Simulation summary

HSE06 predicts that monoclinic Ba4SbICl4 in Cm has a heat of formation of -2.29 eV atom⁻¹. MS-B86bl gives tetragonal Sc2SiSe in P4/mmm a heat of formation of -1.15 eV atom⁻¹. HSE06 gives double perovskite LiBa2ReO6 in Fm-3m a heat of formation of -2.34 eV atom⁻¹. SCAN predicts that hexagonal NaTlS2 in P-6m2 has a heat of formation of -0.64 eV atom⁻¹. OFR2 gives FeCo in Amm2 (remark: doubtful: it includes the strain energy of another functional's geometry) a heat of formation of 0.20 eV atom⁻¹. PET-OMat-S (machine-learned potential) gives monoclinic NiPdZn10 in C2/m a heat of formation of -0.16 eV atom⁻¹. r2SCAN predicts that InGaSe2 in Pmn21 (remark: doubtful: it relaxed to a cell whose proportions differ from the given one's by over 8%) has a heat of formation of -0.60 eV atom⁻¹. LDA predicts that orthorhombic Cu2GeSe2Te in Imm2 (remark: doubtful: it includes the strain energy of another functional's geometry) has a heat of formation of -0.16 eV atom⁻¹. r2SCAN gives TiMo2CN2 in P3m1 a heat of formation of -0.72 eV atom⁻¹. PBEsol predicts that tetragonal MnCo2Pt in P4/mmm has a heat of formation of -0.06 eV atom⁻¹. MACE-MPA-0+D3(BJ) (machine-learned potential) predicts that rhombohedral YAlPAs in R3m has a heat of formation of -0.65 eV atom⁻¹. optB86b-vdW gives orthorhombic ZrNbMo in Imma (remark: doubtful: it includes the strain energy of another functional's geometry) a heat of formation of -0.07 eV atom⁻¹. PBEsol predicts that rhombohedral ordered In0.6Ga0.4P in R3m has a heat of formation of -0.26 eV atom⁻¹. PBEsol+D3(BJ) gives monoclinic Al4N3P in Cm (remark: doubtful: it includes the strain energy of another functional's geometry) a heat of formation of -1.14 eV atom⁻¹. HSE06 gives Nb4InGaC2 in P-6m2 (remark: doubtful: it includes the strain energy of another functional's geometry) a heat of formation of -0.63 eV atom⁻¹. optB88-vdW gives orthorhombic MgPtPdGe in Pmmm (remark: doubtful: it includes the strain energy of another functional's geometry) a heat of formation of -0.44 eV atom⁻¹. vdW-DF2 predicts that InVO4 in F-43m has a heat of formation of -2.09 eV atom⁻¹. MACE-MPA-0 (machine-learned potential) gives rhombohedral InAl4P4As in R3m a heat of formation of -0.50 eV atom⁻¹. SevenNet-l3i5 (machine-learned potential) predicts that monoclinic NaTl2TaO4 in Cm has a heat of formation of -1.86 eV atom⁻¹. PBEsol predicts that monoclinic Na2Li2Ca4SbAsP2 in Pm has a heat of formation of -0.86 eV atom⁻¹. When Si2N2O (sinoite, Cmc21) is measured, the formation enthalpy is -887.5 kJ/mol (298.15 K). r2SCAN predicts that monoclinic Si2N2O (disilicon dinitride oxide) in Cc has a heat of formation of -1.76 eV atom⁻¹. HSE06 predicts that tetragonal Ag2CdPbS4 in I-42m has a heat of formation of -0.29 eV atom⁻¹. r2SCAN predicts that hexagonal YRuP in P-62m has a heat of formation of -1.20 eV atom⁻¹. r2SCAN gives ZrPb2S3Se3 in P3m1 (remark: doubtful: it includes the strain energy of another functional's geometry) a heat of formation of -0.64 eV atom⁻¹.